DFT results

formula	space group	system	method	remark	smallest-magnitude principal value of the ¹³C hyperfine tensor [MHz]	intermediate-magnitude principal value of the ¹³C hyperfine tensor [MHz]	largest-magnitude principal value of the ¹³C hyperfine tensor [MHz]	core-polarization correction to the ¹³C Fermi-contact hyperfine coupling [MHz]
C	Fd-3m, #227	Al_C center, charge +1, spin 1, about C3v symmetry, nucleus: C with 4 C at 1.53 to 1.54 Å, 3.73 Å from the atom with the most spin, mean of 6 alike	HSE	probably depends on the cell's size	0.11	0.24	2.98	-0.89
4H-SiC	P6_3mc, #186	C_Si-v_Si, 4H polytype, charge -1, spin 3/2, on the hexagonal site of Si and the quasi-cubic site of Si, about Cs symmetry, nucleus: C with 1 C at 1.69 Å and 3 Si at 1.93 to 1.94 Å, 2.73 Å from the atom with the most spin	HSE	-	10.7	12.3	13.9	-2.49